DFT (r2SCAN) gives VSiSb in P4/nmm a volume of 16.3 Å³ per atom.

r2SCAN+SOC predicts that neutral platinum on the aluminum site (PtAl) (site 2 of 2) in TaPt12Al3 in P4/mmm (32-atom supercell) has a density of states within about 0.4 eV of the Fermi level of 0.557 states/eV per atom.

optB88-vdW gives a neutral carbon vacancy (VC) (site 2 of 5) in ordered Ta0.5Nb0.5C in P-1 (32-atom supercell) a density of states within about 0.4 eV of the Fermi level of 0.356 states/eV per atom.

DFT-PBEsol gives manganese substituting for iron (MnFe) in FeCo2AlC in P2/m (1 of 6 replaced) a density of states within about 0.4 eV of the Fermi level of 0.799 states/eV per atom, a spin polarisation near the Fermi level of -18.12 %, a net spin moment of the cell of 6.77 μB and a largest spin moment on one atom of 1.347 μB.

DFT-PBEsol predicts that NbRuAu in Cmcm (remark: without LO-TO splitting) has a highest zone-center phonon of 226 cm⁻¹.

DFT (r2SCAN) gives ordered Hg0.6Zn0.4Se0.2Te0.8 in Imm2 (remark: doubtful: the gap is so narrow that the bands may be crossed or inverted) a calculated band gap of 0.13 eV.

DFT (r2SCAN) predicts that a neutral P-on-Ga antisite (site 4 of 4) in Ga6N5P in R3 (24-atom cell, from the pure elements) has a formation energy of 3.90 eV.

DFT-PBEsol gives BaCa2PSb in P4mm a bulk modulus of 28 GPa.

WC gives TiRuIr2O8 in Imm2 a calculated band gap of 0.00 eV.

hybrid DFT (HSE06) predicts that ordered VMo0.5W0.5O5 in P-4 has a magnetic moment of 0.14 μB per atom.

PBEsol+DMFT predicts that lithium substituting for gallium (LiGa) in ordered Fe2Ga0.5Al2.5 in P4/mmm (1 of 4 replaced) has a largest lasting moment of a d shell in the paramagnet of 0.664 μB and a largest instantaneous moment of a d shell of 1.757 μB.

DFT-PBEsol gives BaAl2Se4 in Cccm a formation energy of -1.28 eV per atom.

rVV10 gives Ni2CuTe6 in C2/m a density of states within about 0.4 eV of the Fermi level of 0.620 states/eV per atom.

DFT (r2SCAN) predicts that SnCdSTe in Pmmn has a density of states within about 0.4 eV of the Fermi level of 0.152 states/eV per atom.

v2-sregTM gives a neutral silicon vacancy (VSi) (site 6 of 7) in ordered Ge0.0625Si0.9375 in R3 (32-atom supercell) a density of states within about 0.4 eV of the Fermi level of 0.178 states/eV per atom.

optPBE-vdW gives Si substituting for Ga (11-fold site) in TiIrGa5 in P4/mmm (10% Si) a density of states within about 0.4 eV of the Fermi level of 0.484 states/eV per atom.

DFT (LDA) gives a neutral selenium vacancy (VSe) in CsHSe in P-1 (36-atom simulation cell, with respect to the elemental phases) (remark: doubtful: it includes the strain energy of another functional's geometry) a formation energy of 2.72 eV.

r2SCAN+D3(BJ) predicts that In2SSe2 in C2/m has a volume of 27.2 Å³ per atom.

DFT (r2SCAN) gives ordered Al1.5Ga0.5SiO5 in Cm an electron effective mass of 0.47 electron masses.

hybrid DFT (HSE06) predicts that ordered MgAl1.5Ga0.5S2Se2 in P1 has a calculated band gap of 3.85 eV.

hybrid DFT (HSE06) gives the Ni3Au2CuSn6 (11-20) surface in P-31m (slab thickness = 10.6 Å) a work function of 4.44 eV.

hybrid DFT (HSE06) gives the (11-20) surface of BaTlAs in P3m1 (11.5 Å film) an ionization energy of 3.61 eV.

mBEEF predicts that the BaMgY2O5 (100) surface in Immm (slab thickness = 3.8 Å) (remark: doubtful: it includes the strain energy of another functional's geometry) has a surface energy of 1.02 J/m².

rev-vdW-DF2 predicts that hafnium substituting for strontium (HfSr) (9-fold site) in Sr2Ir2InSi in P4mm (1 of 8 replaced) has a density of states within about 0.4 eV of the Fermi level of 0.533 states/eV per atom.